Cl adatom on clean rutile GeO₂(110), surface concentration 0.93E14 cm-2 | HSE06-D3//r2SCAN+rVV10 (remark: not checked against measurements; depends on the slab's thickness) | adsorption energy (negative if bound): -0.98 eV | adsorption energy (against half a free Cl2 molecule): 0.33 eV
AlHMe2 adsorbed on Si(100)-(2×1), with one H on each dimer atom, coverage 0.85 per nm², intact | ωB97M-V//r2SCAN+rVV10 (remark: not checked against measurements; counts from the monomer, though the vapour can be largely dimers; at best metastable, as a reacted form is lower in r2SCAN+rVV10) | adsorption energy (negative if bound): -0.80 eV
Sb(OEt)3 adsorbed on α-cristobalite SiO2(101) with 4.9 single silanols per nm², coverage 0.61 per nm², intact | rev-vdW-DF2//r2SCAN+rVV10 (remark: the same calculation in r2SCAN+rVV10 missed its lab check) | adsorption energy (negative if bound): -1.18 eV
TiF₄ on clean monoclinic ZrO₂(1̄11), adsorbed as the whole molecule, 0.75 per square nanometre | RPBE-D3//r2SCAN+rVV10 (remark: not checked against measurements) | adsorption energy (negative if bound): -1.70 eV
H2O adsorbed on bare tetragonal SrTiO3(001), TiO2-ended, coverage 0.83 per nm², intact | HSE06-D3//r2SCAN+rVV10 (remark: the real surface's reconstruction is left out) | adsorption energy (negative if bound): -1.00 eV
MoO₂Cl on Si-terminated Mo₅Si₃(110) | r2SCAN+rVV10//rev-vdW-DF2 (remark: the same calculation in rev-vdW-DF2 missed its lab check) | adsorption energy (negative if bound): -4.36 eV | formation energy (against Mo(s), HCl(g), H2O(g) and H2(g)): -2.42 eV
O₂ on the bare TiN(100) surface, adsorbed as the whole molecule, 0.86 per square nanometre | r2SCAN+rVV10 (remark: this method missed its lab check) | adsorption energy (negative if bound): -3.21 eV
aniline adsorbed on amorphous InGaZnO4 with 6.9 OH per nm², coverage 0.86 per nm², intact | ωB97M-V//r2SCAN+rVV10 (remark: not checked against measurements; one small patch, and a learned potential made the glass; the surface is metastable, as it has a lower form) | adsorption energy (negative if bound): -1.29 eV
Al(N(CH₃)₂)2(acac) adsorbed on the Al/Ni-terminated NiAl(110) surface, acac: acetylacetonate | RPBE//rev-vdW-DF2 (remark: the same calculation in rev-vdW-DF2 missed its lab check) | adsorption energy (negative if bound): -0.08 eV | formation energy (against Al(s), CH4(g), H2O(g), NH3(g) and H2(g)): 8.79 eV
pyridine adsorbed on Ge(100)-(2×1), with one H on each dimer atom, coverage 0.78 per nm², intact | r2SCAN+rVV10 (remark: not checked against measurements) | adsorption energy (negative if bound): -0.30 eV
CH₂ adsorbate on NH₂/NH-terminated β-Si₃N₄(0001) (6.0 NH₂ nm⁻², 6.0 NH nm⁻²), adsorbed as the whole molecule, 0.67 per square nanometre | rev-vdW-DF2//r2SCAN+rVV10 (remark: not checked against measurements; at best metastable, as a reacted form is lower in r2SCAN+rVV10) | adsorption energy (negative if bound): -1.90 eV
SF6 adsorbed on fluorinated monoclinic HfO2(001), with 7.6 bridging F per nm², coverage 0.95 per nm², intact | r2SCAN+rVV10 (remark: not checked against measurements; one of several forms of this termination; the surface is metastable, as it has a lower form) | adsorption energy (negative if bound): -0.43 eV